With DFT (r2SCAN), we obtain for the (103) surface of ScNi2Si2 in I4/mmm (no spin) a surface energy of 1.63 J/m².
With DFT (r2SCAN), we obtain for the (01-12) surface of Mg2Ni3Si in R-3m (remark: on (01−12), S nearest to Ni, H to Mg) a barrier to splitting adsorbed H2S in r2SCAN of 0.21 eV.
Calculations on InGaSe3 in #169 with r²SCAN+rVV10, averaged at 300 K yield a mean hole mass of 2.20 mₑ.
With DFT (r2SCAN), we obtain for CaFe2O4-type strontium yttrium oxide a bulk modulus of 121 GPa.